First-principles data

crystal; space group; theory; E_f [eV/atom]
monoclinic K2NaH2F; Cm, #8; r2SCAN; -1.13